Calculated properties

Q: What does RPBE//rev-vdW-DF2 give for the reaction CoCp(CO)2* + H* → Co(CO)2* + CpH* on Si-terminated CoSi2(111) (remark: this method puts whole depositions too far uphill)?
A: The reaction energy (each species adsorbed separately) is -0.83 eV.

Q: What does r2SCAN give for a Ga atom (neighbours O at 1.82, 1.86 and 1.99 Å; nearest metal Zn at 3.02 Å; 1.7 Å from the defect) with the most spin in its sphere at an O vacancy (charge +1; the missing O was bonded to 1 Ga and 2 Zn; nearest metals Ga at 1.7 Å, Zn at 2.0 Å, Zn at 2.3 Å, Ga at 3.2 Å and Ga at 3.5 Å) in amorphous Ga-Zn oxide (Ga:Zn = 1:2) (remark: not checked against measurements; a learned potential made the glass; this method's Ga and In couplings were 30 to 70% too small in two measured radicals; the isotropic part lacks core polarization; this form is never the stable one in HSE06)?
A: The isotropic ⁶⁹Ga hyperfine coupling is 1794 MHz, the principal ⁶⁹Ga hyperfine value (smallest in size) is 1733 MHz, the principal ⁶⁹Ga hyperfine value (middle in size) is 1736 MHz and the principal ⁶⁹Ga hyperfine value (largest in size) is 1913 MHz.